hydrogen-terminated silicon (100) in the 2×1 reconstruction (one H at each end of every dimer), one impact of a neutral 50 eV Ar atom, incident at 55° from the normal, on a line that passes 1.07 Å from H 1.4 Å above the top and 1.85 Å from Si at the top, slab at 0 K by r²SCAN molecular dynamics (remark: not checked against measurements; one trajectory, not a mean) → rotational and vibrational kinetic energy of the SiH2 ejected from the front (as it comes clear) 0.59 eV